Mo(110) with adsorbed MoO₂(C₂H₄)I by rev-vdW-DF2 => shortest Mo-Mo bond length at the adsorbate/surface interface 2.51 Å, d_min(C–Mo), adsorbate C to surface Mo 2.21 Å, d_min(H–Mo), adsorbate H to surface Mo 2.03 Å, d_min(I–Mo), adsorbate I to surface Mo 2.92 Å, d_min(O–Mo), adsorbate O to surface Mo 2.09 Å, intra-adsorbate Mo–C bond length 2.38 Å
MoOCl4 adsorbed on bare β-Mo2N(001), coverage 0.69 per nm², intact by r²SCAN+rVV10 (remark: the surface is metastable, as it has a lower form) => shortest Mo–Mo adsorbate–surface bond 2.91 Å, d_min(Cl_ads-Mo_surf) 2.42 Å, d_min(O_ads-Mo_surf) 2.01 Å, largest change in Mo-Cl bond length on adsorption 0.310 Å, largest change in Mo-O bond length on adsorption 0.143 Å